First-principles data

compound  system  theory  remark  fraction of the conduction band edge state on tin [%]  CB edge exchange splitting (minority spin minus majority spin) [eV]
AlSb (F-43m) with Sn on 1.56% of the Al sites (2.7×10²⁰ cm⁻³)  periodic array of neutral dopants, at the undoped r2SCAN+rVV10 lattice, no spin-orbit coupling  TASK on r2SCAN geometries  not checked against measurements  2.8  0.019